| compound | case | functional | remark | initial-state O 1s core-level binding energy shift relative to the O average in the defect-free film [eV] | change in the atom's initial-state O 1s binding energy on introducing the defect [eV] |
|---|---|---|---|---|---|
| InGaZnO4 (amorphous) | O atom (bonded to 1 In, 2 Ga and 1 Zn; 2.93 Å from the defect) at an O vacancy (charge 0; the missing O was bonded to 1 In, 1 Ga and 1 Zn; nearest metals Zn at 1.7 Å, Ga at 1.7 Å, In at 2.5 Å, Ga at 2.6 Å and In at 2.9 Å) | r2SCAN meta-GGA | not checked against measurements; a learned potential made the glass; includes a lasting rearrangement of the glass; with the core hole its sign may differ | -0.10 | 0.10 |